ScO in Pmmn, B interstitial defect by DFT (PBEsol) -> single-atom boron binding energy in the host -1.16 eV, effective volume of one added boron atom 6.2 Å³, net cell magnetic moment change ΔM for one added B atom 0.00 μ_B
Zn3Se2S in Cc by r2SCAN+rVV10 -> incompressibility 72 GPa
Ag2AlBS4 in I-4 by DD-RSH-CAM with spin-orbit coupling -> calculated DD-RSH-CAM Eg(min. direct) − Eg(fundamental) 0.19 eV
Hf6ON2 in P-31m, (11-21) surface by r2SCAN+rVV10 -> vacuum work function 3.95 eV
SrPt3Cu2 in P6/mmm by DFT (PBEsol) -> density 12.97 g cm⁻³, Fermi-level density of states 0.55 per eV per atom
BeGa2S4 in I-4 by DFT (PBEsol) -> hydrogenic donor ionization energy ED 75.0 meV, donor Bohr radius 10.3 angstrom, static permittivity εs in the screened Coulomb potential of a point charge 9.1
Ta2OsAl3 in P63/mmc by DFT (r2SCAN) -> shear modulus G 116 GPa, Young's modulus 292 GPa
GdMnB4(010) surface in Pbam by DFT (r2SCAN) -> surface energy per unit area 2.76 J/m^2
Nb3Mo7(310) surface in C2/m by r2SCAN+rVV10 -> surface energy per unit area 3.44 J/m^2
Hf3MoC4 in R-3m, Br interstitial defect by DFT (r2SCAN) (remark: with one C atom pushed out of its site) -> effective volume of one added bromine atom 30.9 Å³
SrMg2Ag in Cmcm, neutral Sr vacancy by DFT (r2SCAN) -> change in total cell magnetization due to one vacancy 0.00 μ_B
YMg2Au3 in P-3m1 by DFT (r2SCAN) -> atomic volume 19.7 A^3/atom
Chevrel phase ErMo6S8(21-31) surface by DFT (r2SCAN) (remark: perhaps lowered by a distortion) -> surface energy per unit area 0.65 J/m^2
SrHf3N4 in R-3m by DFT (r2SCAN) -> E_form -1.76 eV/atom
FeGe2 in I4/mcm, (101) surface, slab: large by RPBE -> hydrogen adsorption energy calculated with the RPBE functional 0.082 eV
MgB9N in R-3m, interstitial H by the study of a defect (r2SCAN, against HSE06's band edges) -> ΔEf of the defect at midgap under optimal growth conditions for its formation 2.14 eV
ZnAlON in Pmc21 by hybrid DFT (HSE06) -> calculated bandgap 3.44 eV
Hf4N3 in R3m, dilute Sb impurity by DFT (r2SCAN) -> enthalpy of solution of Sb substituting for Hf 1.04 eV, solution energy of Sb on the Hf site at saturation 1.92 eV, volume change per Sb atom substituting for Hf 7.1 Å³
Hf2Pd3Zn in P4mm by DFT (r2SCAN) -> calculated bandgap 0.00 eV
Hf4ON in P21/c, (100) surface by r2SCAN+rVV10 -> surface energy per unit area 2.06 J/m^2
CuPt-ordered GaAlAs2 in R3m by hybrid DFT (HSE06) -> bulk modulus calculated with the HSE06 hybrid functional 74 GPa, HSE06 shear modulus G 46 GPa, elastic modulus E at the HSE06 level 114 GPa
Gd2OSeF2 in P63/m, anion: F by DFT (r2SCAN) -> ΔE_rxn for hydrolytic decomposition yielding HF 0.77 eV per H₂O
CuGaTeS in Cc by DFT (r2SCAN) -> shear modulus G 33 GPa, Young's modulus 85 GPa
Lu3Pt4 in R-3, (3-2-12) surface by r2SCAN+rVV10 -> vacuum work function 3.90 eV
LaRh4Ge6 in I-42m by DFT (r2SCAN) -> E_form -0.62 eV/atom
Hf4Al3 in P6/mmm by DFT (r2SCAN) -> density 9.90 g cm⁻³, energy above the lowest-energy combination of other phases -44 meV/atom, crystal binding energy relative to isolated atoms 5.62 eV/atom, Fermi-level density of states 0.33 per eV per atom; vs observed: density 9.844 g/cm³ (X-ray)
Li2ZnSnSe4 in Pc by hybrid DFT (HSE06) -> calculated bandgap 2.60 eV; vs observed: band gap 1.87 eV (monoclinic)
Ba3AuIn in Pnma, slab: large by DFT (r2SCAN) (remark: −2.60 eV on another face) -> oxygen adsorption energy calculated with the r²SCAN functional -2.95 eV
LiHf2Re(110) surface in Fm-3m, slab: large by BEEF-vdW, on RPBE's structures -> adsorption energy ΔE_ads of OH calculated with the BEEF-vdW functional -2.91 eV
YMn4Al8 in I4/mmm by DFT (r2SCAN) -> elongation of the crystal's equilibrium form 1, flatness of the crystal's equilibrium form 1.01, Wulff area fraction of the main facet family 25 %, surface energy weighted by Wulff facet area fractions 1.618 J/m^2, formation energy at a particle size of 5 nm -0.175 eV/atom, Wadell sphericity of the Wulff polyhedron 0.97
Ba2AgAl7 in P4mm by DFT (r2SCAN) -> incompressibility 56 GPa
Cu8Ga7AlO16 in C2/m by r2SCANh -> calculated bandgap 2.31 eV